DFT results

oxygen vacancy in amorphous Ga–Zn–O (Ga:Zn = 2:1), 168-atom supercell, sample 6, E_F at the CBM, referenced to ½O2
functional: DFT-r2SCAN
remark: a learned potential made the glass; not checked against measurements
combined formation (lowest) and long-range migration energy, E_f + E_b, in the +2 charge state: 4.70 eV

interstitial H in a non-crystalline In-Ga-Zn mixed oxide (In:Ga:Zn = 2:2:1 by moles of metal), 168-atom supercell, sample 3, E_F at the CBM, referenced to ½H2
functional: HSE06 (relaxed in HSE06)
remark: a learned potential made the glass; the activation energy is too high, to judge by measurements
combined formation (lowest) and long-range migration energy, E_f + E_b, in the +1 charge state: 0.32 eV

an O vacancy in amorphous In-Ga-Zn oxide (In:Ga:Zn = 2:3:1), 174-atom sample no. 6, Fermi level at the conduction band minimum, against ½O2
functional: HISS
remark: a learned potential made the glass; not checked against measurements; the highest saddle's energy is only estimated; a lower path may be missing
combined formation (lowest) and long-range migration energy, E_f + E_b, in the +2 charge state: 4.93 eV

hydrogen interstitial in melt-quenched amorphous InGaZnO4 (270 K/ps), 168-atom supercell, sample 3, E_F at the CBM, referenced to ½H2
functional: DFT-r2SCAN
remark: a learned potential made the glass; the activation energy is too high, to judge by measurements
combined formation (lowest) and long-range migration energy, E_f + E_b, in the +1 charge state: 0.04 eV

interstitial H in a non-crystalline In-Ga-Zn mixed oxide (In:Ga:Zn = 1:1:2 by moles of metal), 162-atom supercell, sample 6, E_F at the CBM, referenced to ½H2
functional: HSE06 (relaxed in HSE06)
remark: a learned potential made the glass; the activation energy is too high, to judge by measurements
combined formation (lowest) and long-range migration energy, E_f + E_b, in the +1 charge state: 0.30 eV

interstitial H in amorphous In-Zn-O with an In/Zn atomic ratio of 2/1, 168-atom supercell, sample 4, E_F at the CBM, referenced to ½H2
functional: DD-PBE0
remark: a learned potential made the glass; the activation energy is too high, to judge by measurements
combined formation (lowest) and long-range migration energy, E_f + E_b, in the +1 charge state: 0.03 eV

interstitial H in a non-crystalline In-Ga-Zn mixed oxide (In:Ga:Zn = 2:1:2 by moles of metal), 161-atom supercell, sample 6, E_F at the CBM, referenced to ½H2
functional: DD-PBE0
remark: a learned potential made the glass; the activation energy is too high, to judge by measurements
combined formation (lowest) and long-range migration energy, E_f + E_b, in the +1 charge state: 0.62 eV

oxygen vacancy in 1:4:1 amorphous In-Ga-Zn oxide (In:Ga:Zn cation ratio), 174-atom supercell, sample 3, E_F at the CBM, referenced to ½O2
functional: DFT-r2SCAN
remark: a learned potential made the glass; not checked against measurements
combined formation (lowest) and long-range migration energy, E_f + E_b, in the +2 charge state: 4.27 eV

an O vacancy in amorphous In-Ga-Zn oxide (In:Ga:Zn = 1:2:1), 171-atom sample no. 4, Fermi level at the conduction band minimum, against ½O2
functional: HISS
remark: a learned potential made the glass; not checked against measurements; corrected for the glass's own relaxation
combined formation (lowest) and long-range migration energy, E_f + E_b, in the +2 charge state: 4.91 eV

oxygen vacancy in 5:1:3 amorphous In-Ga-Zn oxide (In:Ga:Zn cation ratio), 168-atom supercell, sample 3, E_F at the CBM, referenced to ½O2
functional: HISS
remark: a learned potential made the glass; not checked against measurements
combined formation (lowest) and long-range migration energy, E_f + E_b, in the +2 charge state: 4.12 eV

oxygen vacancy in amorphous In–Ga–O (In:Ga = 1:5), 180-atom supercell, sample 4, E_F at the CBM, referenced to ½O2
functional: HISS
remark: a learned potential made the glass; not checked against measurements; corrected for the glass's own relaxation
combined formation (lowest) and long-range migration energy, E_f + E_b, in the +2 charge state: 5.37 eV

oxygen vacancy in 4:1:1 amorphous In-Ga-Zn oxide (In:Ga:Zn cation ratio), averaged over samples, Fermi level at E_C, chemical potential from ½O2
functional: DD-PBE0
remark: a learned potential made the glass; not checked against measurements
combined formation (lowest) and long-range migration energy, E_f + E_b, in the +2 charge state: 3.56 eV

interstitial H in amorphous In-Zn-O with an In/Zn atomic ratio of 1/5, 150-atom supercell, sample 6, E_F at the CBM, referenced to ½H2
functional: DFT-r2SCAN
remark: a learned potential made the glass; the activation energy is too high, to judge by measurements
combined formation (lowest) and long-range migration energy, E_f + E_b, in the +1 charge state: -0.22 eV

interstitial H in a non-crystalline In-Ga-Zn mixed oxide (In:Ga:Zn = 3:2:1 by moles of metal), 174-atom supercell, sample 3, E_F at the CBM, referenced to ½H2
functional: DD-PBE0
remark: a learned potential made the glass; the activation energy is too high, to judge by measurements
combined formation (lowest) and long-range migration energy, E_f + E_b, in the +1 charge state: 0.59 eV

interstitial H in amorphous In-Ga-O with an In/Ga atomic ratio of 1/1, 180-atom supercell, sample 8, E_F at the CBM, referenced to ½H2
functional: DFT-HSE06
remark: a learned potential made the glass; the activation energy is too high, to judge by measurements
combined formation (lowest) and long-range migration energy, E_f + E_b, in the +1 charge state: 0.50 eV

interstitial H in a non-crystalline In-Ga-Zn mixed oxide (In:Ga:Zn = 2:1:1 by moles of metal), 171-atom supercell, sample 6, E_F at the CBM, referenced to ½H2
functional: DFT-HSE06
remark: a learned potential made the glass; the activation energy is too high, to judge by measurements
combined formation (lowest) and long-range migration energy, E_f + E_b, in the +1 charge state: 0.11 eV

interstitial H in amorphous In-Ga-Zn oxide (In:Ga:Zn = 4:2:3), 168-atom sample no. 6, Fermi level at the conduction band minimum, against ½H2
functional: HSE06 (relaxed in HSE06)
remark: a learned potential made the glass; the activation energy is too high, to judge by measurements
combined formation (lowest) and long-range migration energy, E_f + E_b, in the +1 charge state: 0.13 eV

interstitial H in a non-crystalline In-Ga-Zn mixed oxide (In:Ga:Zn = 1:3:6 by moles of metal), 154-atom supercell, sample 6, E_F at the CBM, referenced to ½H2
functional: DFT-r2SCAN
remark: a learned potential made the glass; the activation energy is too high, to judge by measurements
combined formation (lowest) and long-range migration energy, E_f + E_b, in the +1 charge state: 0.23 eV

interstitial H in a non-crystalline In-Ga-Zn mixed oxide (In:Ga:Zn = 10:1:1 by moles of metal), averaged over samples, Fermi level at E_C, chemical potential from ½H2
functional: DD-PBE0
remark: a learned potential made the glass; the activation energy is too high, to judge by measurements
combined formation (lowest) and long-range migration energy, E_f + E_b, in the +1 charge state: 0.12 eV

an O vacancy in amorphous Ga-Zn oxide (Ga:Zn = 1:5), mean over samples, Fermi level at the conduction band minimum, against ½O2
functional: DFT-r2SCAN
remark: a learned potential made the glass; not checked against measurements
combined formation (lowest) and long-range migration energy, E_f + E_b, in the +2 charge state: 3.93 eV

oxygen vacancy in amorphous In–Ga–O (In:Ga = 3:1), 180-atom supercell, sample 5, E_F at the CBM, referenced to ½O2
functional: DD-PBE0
remark: a learned potential made the glass; not checked against measurements; corrected for the glass's own relaxation
combined formation (lowest) and long-range migration energy, E_f + E_b, in the +2 charge state: 3.21 eV

H at an interstitial site in a-Ga2O3, averaged over samples, Fermi level at E_C, chemical potential from ½H2
functional: HISS
remark: a learned potential made the glass; the activation energy is too high, to judge by measurements
combined formation (lowest) and long-range migration energy, E_f + E_b, in the +1 charge state: 1.63 eV

oxygen vacancy in amorphous Ga–Zn–O (Ga:Zn = 1:2), 156-atom supercell, sample 4, E_F at the CBM, referenced to ½O2
functional: DFT-HSE06
remark: a learned potential made the glass; not checked against measurements
combined formation (lowest) and long-range migration energy, E_f + E_b, in the +2 charge state: 4.82 eV

interstitial H in amorphous In-Ga-O with an In/Ga atomic ratio of 2/1, 180-atom supercell, sample 7, E_F at the CBM, referenced to ½H2
functional: DD-PBE0
remark: a learned potential made the glass; the activation energy is too high, to judge by measurements
combined formation (lowest) and long-range migration energy, E_f + E_b, in the +1 charge state: 0.33 eV

H at an interstitial site in a-In2O3, averaged over samples, Fermi level at E_C, chemical potential from ½H2
functional: HISS
remark: a learned potential made the glass; the activation energy is too high, to judge by measurements
combined formation (lowest) and long-range migration energy, E_f + E_b, in the +1 charge state: 0.06 eV

interstitial H in amorphous In-Zn oxide (In:Zn = 5:1), 174-atom sample no. 6, Fermi level at the conduction band minimum, against ½H2
functional: HISS
remark: a learned potential made the glass; the activation energy is too high, to judge by measurements; the highest saddle's energy is only estimated
combined formation (lowest) and long-range migration energy, E_f + E_b, in the +1 charge state: 0.02 eV

interstitial H in amorphous In-Ga-O with an In/Ga atomic ratio of 1/2, 180-atom supercell, sample 7, E_F at the CBM, referenced to ½H2
functional: DD-PBE0
remark: a learned potential made the glass; the activation energy is too high, to judge by measurements
combined formation (lowest) and long-range migration energy, E_f + E_b, in the +1 charge state: 0.92 eV

oxygen vacancy in 3:1:1 amorphous In-Ga-Zn oxide (In:Ga:Zn cation ratio), 168-atom supercell, sample 8, E_F at the CBM, referenced to ½O2
functional: HSE06 (relaxed in HSE06)
remark: a learned potential made the glass; not checked against measurements
combined formation (lowest) and long-range migration energy, E_f + E_b, in the +2 charge state: 2.77 eV

interstitial H in amorphous In-Zn-O with an In/Zn atomic ratio of 1/3, 153-atom supercell, sample 2, E_F at the CBM, referenced to ½H2
functional: DFT-r2SCAN
remark: a learned potential made the glass; the activation energy is too high, to judge by measurements
combined formation (lowest) and long-range migration energy, E_f + E_b, in the +1 charge state: -0.09 eV

oxygen vacancy in 3:1:2 amorphous In-Ga-Zn oxide (In:Ga:Zn cation ratio), 168-atom supercell, sample 5, E_F at the CBM, referenced to ½O2
functional: DFT-HSE06
remark: a learned potential made the glass; not checked against measurements; the highest saddle's energy is only estimated
combined formation (lowest) and long-range migration energy, E_f + E_b, in the +2 charge state: 2.96 eV

interstitial H in amorphous In-Zn-O with an In/Zn atomic ratio of 1/1, 162-atom supercell, sample 3, E_F at the CBM, referenced to ½H2
functional: HISS
remark: a learned potential made the glass; the activation energy is too high, to judge by measurements
combined formation (lowest) and long-range migration energy, E_f + E_b, in the +1 charge state: 0.02 eV

interstitial H in amorphous In-Zn oxide (In:Zn = 1:2), 156-atom sample no. 5, Fermi level at the conduction band minimum, against ½H2
functional: HISS
remark: a learned potential made the glass; the activation energy is too high, to judge by measurements
combined formation (lowest) and long-range migration energy, E_f + E_b, in the +1 charge state: 0.30 eV